First-principles data

When a neutral Pt-on-Sb antisite in Hf2FePtSb2 (space group I-42d) (24-atom cell) is calculated with TASK, the computed gap between filled and empty levels is 0.000 eV.
We ran WC on the point defect v_Br[0] (site 2 of 3) in Na3VBr6 (space group C2) (30 atoms per supercell) and found that its computed gap between filled and empty levels is 0.000 eV.
We ran LDA on ordered Sn0.25Si0.25Ge0.5 (space group P1) and found that its computed gap between filled and empty levels is 0.031 eV.
We ran HISS on the point defect V_F[0] (4-fold site) in Rb2KMnF6 (space group I4/m) (30 atoms per supercell) and found that its computed gap between filled and empty levels is 3.231 eV, its net spin moment of the cell is 13 μB and its largest spin moment on one atom is 4.332 μB.
When the point defect Sn_B in Be2H4BNO3F2 (space group R3) (1 in every 4 substituted) is calculated with DD-RSH-CAM, the computed gap between filled and empty levels is 4.908 eV, the net spin moment of the cell is 1 μB and the largest spin moment on one atom is 0.155 μB.
When ordered GaAs0.125Sb0.875 (space group Amm2) is calculated with PBEsol+D3(BJ), the computed gap between filled and empty levels is 0.016 eV.
We ran HSE06 on P substituting for Te (site 2 of 2) in Cd5ZnS4Te2 (space group P3m1) (1 in 8) and found that its computed gap between filled and empty levels is 0.000 eV.
When the point defect As_S in ordered Mg0.5Hg0.5S (space group I-42d) (1 in every 16 substituted) is calculated with r²SCAN+rVV10, the computed gap between filled and empty levels is 0.000 eV.
When the point defect V_Fe[0] in FePSe (space group P21/c) (48 atoms per supercell) is calculated with LDA (remark: doubtful: the cells may differ in a second way, such as a distortion that only some of them made, so their differences needn't come from the stated change), the computed gap between filled and empty levels is 0.053 eV.
When CoGeO3 (space group C2/c) is calculated with LDA+U, the computed gap between filled and empty levels is 0.108 eV.
We ran PBEsol on Ge substituting for As (site 2 of 5) in In2Ga2BAs5 (space group Cm) (1 in 15) and found that its computed gap between filled and empty levels is 0.000 eV.
We ran DD-r²SCANH on the point defect Sb_Zn in ordered Mg0.5Zn0.5S (space group P-4m2) (1 in every 8 substituted) and found that its computed gap between filled and empty levels is 1.907 eV, its net spin moment of the cell is 1 μB and its largest spin moment on one atom is 0.322 μB.
When the point defect Cl_I (site 1 of 4) in Rb2FeI4 (space group P21) (1 in every 16 substituted) is calculated with HSE06, the computed gap between filled and empty levels is 3.336 eV, the net spin moment of the cell is 16 μB and the largest spin moment on one atom is 3.647 μB.
When the point defect As_Se in MgPb3S3Se (space group R3m) (1 in every 4 substituted) is calculated with PBEsol, the computed gap between filled and empty levels is 0.000 eV.
When Bi substituting for In in orthorhombic InS (space group Pnnm) (12.5% Bi) is calculated with HSE06, the computed gap between filled and empty levels is 0.000 eV.
When Rb substituting for K in K2CoS2 (space group Ibam) (1 in 12) is calculated with PBEsol (remark: not the ground state), the computed gap between filled and empty levels is 0.000 eV.
We ran PBEsol on the point defect Sn_Ga (next to 4 Sb) in ordered GaP0.2Sb0.8 (space group I-4) (1 in every 20 substituted) and found that its computed gap between filled and empty levels is 0.000 eV.
We ran r²SCAN+rVV10 on the point defect Pb_Au in ScAuSnS2Se (space group Cmcm) (1 in every 6 substituted) and found that its computed gap between filled and empty levels is 0.000 eV.
When the point defect V_Co[0] in SrCo2Zn3 (space group P6/mmm) (36 atoms per supercell) is calculated with vdW-DF2, the computed gap between filled and empty levels is 0.000 eV.
When the point defect Te_Ti in titanium(IV) sulfide (TiS2) (space group I41/amd) (1 in every 8 substituted) is calculated with optB88-vdW, the computed gap between filled and empty levels is 0.000 eV.
We ran HSE06 on ordered In0.5Ga0.5MnO3 (space group R3) and found that its computed gap between filled and empty levels is 1.436 eV and its largest spin moment on one atom is 4.255 μB.
When the point defect V_Ge[0] in YScGe2O7 (space group C2) (33 atoms per supercell) is calculated with optPBE-vdW, the computed gap between filled and empty levels is 0.122 eV.
When a neutral Cd vacancy (site 4 of 6) in Cd3STe2 (space group P3m1) (48-atom cell) is calculated with vdW-DF3-opt1, the computed gap between filled and empty levels is 0.000 eV.
We ran HSE06 on Cl substituting for Se (site 2 of 2) in Pb7S4Se3 (space group C2/m) (1 in 9) and found that its computed gap between filled and empty levels is 0.000 eV.
When the point defect Bi_Si in high-pressure clinoenstatite (magnesium metasilicate) (space group C2/c) (1 in every 8 substituted) is calculated with DD-RSH-CAM, the computed gap between filled and empty levels is 3.950 eV, the net spin moment of the cell is 1 μB and the largest spin moment on one atom is 0.276 μB.
When the point defect V_Se[0] in AgCuHgGeSe4 (space group I-4) (32 atoms per supercell) is calculated with PBEsol, the computed gap between filled and empty levels is 0.069 eV.
When KBaVF6 (space group P3m1) is calculated with HSE06, the computed gap between filled and empty levels is 3.640 eV and the largest spin moment on one atom is 1.648 μB.
When the point defect Ga_Fe in beta-ferrous sulphate (1 in every 8 substituted) is calculated with HSE06, the computed gap between filled and empty levels is 0.053 eV, the net spin moment of the cell is 27 μB and the largest spin moment on one atom is 3.597 μB.
When the point defect V_Sb[0] (site 5 of 8) in ordered In0.625Al0.375Sb (space group Pm) (32 atoms per supercell) is calculated with LDA, the computed gap between filled and empty levels is 0.000 eV.
When Ge substituting for Bi in Na3Bi (space group P-3c1) (1 in 6) is calculated with HSE06 (remark: doubtful: the moment doesn't fit the electron count, so bands are partly filled on this k-mesh), the computed gap between filled and empty levels is 0.000 eV, the net spin moment of the cell is 1.5 μB and the largest spin moment on one atom is 0.298 μB.
We ran optB88-vdW on Ga7As2Sb5 (space group I-4m2) and found that its computed gap between filled and empty levels is 0.000 eV.
When LiNbO3-type LiUO3 is calculated with HSE06, the computed gap between filled and empty levels is 3.450 eV and the largest spin moment on one atom is 1.076 μB.